Computed values

When an F atom (bonded to In of the surface; F-surface In 2.09 Å) of reacted ClF3 (split into ClF2O (with O from the slab, on In) and F (on In)) on amorphous InGaZnO₄ surface at a coverage of 6.9 OH per nm² (coverage 0.86 per nm²) is calculated with r²SCAN ΔSCF on r²SCAN+rVV10 geometries (remark: not checked against measurements; one small patch, and a learned potential made the glass; the surface is metastable, as it has a lower form; other products may be lower), the F 1s XPS chemical shift from gas-phase ClF₃ (reference averaged over its chemically distinct F atoms bonded to Cl) is -5.39 eV, the initial-state part of the F 1s shift (relative to F bonded to Cl in gaseous ClF3, the mean over its unlike such atoms) is -4.15 eV and the final-state (screening) part of the F 1s shift (relative to F bonded to Cl in gaseous ClF3, the mean over its unlike such atoms) is -1.24 eV.
When AlMe2Cl adsorbed on α-cristobalite SiO2(101) with 4.9 OCH3 per nm² (coverage 0.61 per nm², intact) is calculated with RPA@PBEsol//r²SCAN+rVV10 (remark: not checked against measurements; distant slab atoms move, so it may depend on the cell's size; counts from the monomer, though the vapour can be largely dimers; at best metastable, as a reacted form is lower in r2SCAN+rVV10), the adsorption energy E_ads (negative = exothermic) is -1.04 eV.